trigonal MgCl2 (0001)/tetragonal La2O2Te (101) stack by r2SCAN+rVV10 -> work of separation 0.257 J/m^2, shortest interatomic distance across the interface 3.27 Å, interfacial dipole shift -0.0212 eV
Mo (110) on a K-terminated cubic perovskite-structured KMgF3 (001) substrate by r2SCAN+rVV10 (remark: this method failed a lab check: a work of adhesion's change between two substrates) -> work of separation 0.300 J/m^2, interfacial work of adhesion (bounded above by 2γ of the metal) 0.305 J/m^2, contact angle θ 155 °
In(101) on MoN(10−10) (δ-MoN structure) by r2SCAN+rVV10 -> work of separation 1.17 J/m^2, interfacial work of adhesion (bounded above by 2γ of the metal) 1.03 J/m^2, contact angle θ 0 °, metal–substrate distance 2.12 Å
fcc Pt (111)/B2 HoRh (111) stack by r2SCAN+rVV10 -> work of separation 4.06 J/m^2, shortest interatomic distance across the interface 2.68 Å, ΔΦ (film relative to the substrate) 1.87 eV